Calculations on Ti5NbC5 in C2/m with r2SCAN+rVV10 yield a frequency of ⁹³Nb's highest NQR line of 1.96 MHz.